Within DD-PBE0, CSe<sub>2</sub> (carbon diselenide) (Pbcn, no. 60) is found to have a calculated smallest direct gap of 4.225 eV.

Pb<sub>3</sub>Mg<sub>2</sub>S<sub>3</sub>Se<sub>2</sub> (Imm2, no. 44) (pressurized to 4 GPa) was studied in HSE, where its calculated smallest direct gap equals 1.083 eV.